{"compound": "ordered Mg0.5Zn0.5In2O4", "space_group": "F-43m", "method": "r²SCAN", "elastic Debye temperature [K]": 456.5}
{"compound": "GaAl2Sb3(010) slab", "space_group": "Imm2", "system": "19.6 Å slab", "method": "HSE06@PBE", "computed smallest direct gap [eV]": 1.617}
{"compound": "Ba3Sr2Ta2Nb2O15", "space_group": "P3m1", "method": "vdW-DF", "mean electron mass [electron masses]": 0.82}
{"compound": "In2GaP2As", "space_group": "Imm2", "method": "GGA-PBE", "energy of formation [eV per atom]": -0.26}
{"compound": "B2 YCu(110) slab", "system": "9.8 Å slab", "method": "GGA-PBE", "mean distance to the nearest neighbour [Å]": 2.861, "distance between the film's outermost nuclei [Å]": 7.462, "shortest distance between two atoms [Å]": 2.842}
{"compound": "ordered Sn0.25Si0.25Ge0.5O2", "space_group": "C2", "method": "MACE-MPA-0 (machine-learned potential)", "volume [Å³ per atom]": 16.9}
{"compound": "Si-I(110) slab", "system": "5.8-Å-thick slab passivated with hydrogen", "method": "GGA-PBEsol", "ionization potential [eV]": 4.84}
{"compound": "B1 MgO(110) slab", "system": "8.8 Å slab", "method": "PW91", "electron affinity [eV]": 2.64, "observed": "MgO (Fm-3m): electron affinity = 1 eV"}
{"compound": "NiAs-type MgTe", "method": "HSE", "computed band gap [eV]": 1.53, "observed": "MgTe (phase not stated): band gap = 3.6 eV"}
{"compound": "TiGaSb", "space_group": "Fdd2", "method": "PET-OMat-S (machine-learned potential)", "remark": "without LO-TO splitting", "top optical phonon [cm⁻¹]": 256}
{"compound": "LiAg", "space_group": "R-3m", "system": "zinc on the lithium site (ZnLi), sublattice concentration 1/16", "method": "GGA-PBE", "lattice constant a [Å]": 2.922, "lattice constant c [Å]": 13.48, "mean distance from the doped site to its 12 nearest neighbours [Å]": 2.838, "change in volume per atom [%]": -0.324}
{"compound": "YAu4Ag", "space_group": "F-43m", "system": "neutral silver-on-yttrium antisite (AgY), 24-atom supercell", "method": "DFT-LDA", "density of states within about 0.4 eV of the Fermi level [states/eV per atom]": 0.409}